formula & space group & system & functional & conduction-band effective mass [m0] \\
\hline
AsB₃Ga₃N₅ & Cm & +0.8% uniaxial deformation along [100] & PBE & 0.35 \\
Al₃AsGa₃P₅ & P1 & P = 2 GPa & LDA & 0.39 \\
vacancy-ordered double perovskite Cl₆Rb₂Te & - & -3.6% (001) biaxial strain & GLLB-SC & 0.74 \\
AlIn3PAs3 & Pm & - & LAK & 0.08 \\
CsInCl₄ (cesium indium chloride) & P4₂/nmc & P = 8 GPa & PBEsol & 0.43 \\
NaReO₄ (sodium rhenium oxide) & I4₁/amd & - & PBEsol & 3.04 \\
Na₂TiMoO₆ (sodium titanium molybdenum oxide) & R3 & - & PBEsol & 1.29 \\
ordered CuIn₀.₅Al₀.₅O₂ & C2/m & - & vdW-DF-cx & 0.48 \\